formula & case & method & remark & bulk energy change from the unstrained monoclinic (P21/c) phase to the parent crystal at the slab's strain [meV per cation] \\
\hline
cubic HfO$_2$ (111) slab model (space group P-43m, 5 cation layers, no substrate) & at -1.5% biaxial strain, bare, held to its symmetry & PBEsol on r2SCAN+rVV10 geometries & not checked against measurements & 167.3 \\
cubic ZrO$_2$ (111) slab model (space group P-43m, 5 cation layers, no substrate) & at +3% biaxial strain, bare, held to its symmetry & r2SCAN+rVV10 & not checked against measurements & 137.4 \\
a free-standing (110) film of 6 cation layers cut from tetragonal (P42/nmc) Hf0.5Zr0.5O2 & indexed on a 3.6 × 3.6 × 5.2 Å cell, Hf and Zr in alternate planes, at -1.5% biaxial strain, bare & r2SCAN+rVV10 & not checked against measurements & 117.2 \\